Simulation summary

crystal, method, remark, thermochemical threshold energy at 0 K [eV]
polar dissociation of an isolated RuO3F molecule to RuO3⁺ and F⁻ by electron impact, ωB97M-V//ωB97X-D3(BJ), not checked against measurements; the double hybrid and the other functionals disagree, 10.63
the gas-phase dissociative electron attachment e⁻ + LaH(vinyl)2 → LaH(vinyl) + C2H3⁻, ωB97M-V//ωB97X-D3(BJ), not checked against measurements, 2.79
gas-phase dissociative ionization e⁻ + CrO2HEt → CrO2Et + H⁺ + 2 e⁻, B2GP-PLYP-D3(BJ)//ωB97X-D3(BJ), not checked against measurements; the double hybrid and the other functionals disagree; spin-contaminated, 17.04
SiO⁻ + H dissociation channel of electron attachment to an isolated Si(O)H molecule, PBE0-D3(BJ)//ωB97X-D3(BJ), not checked against measurements, 0.79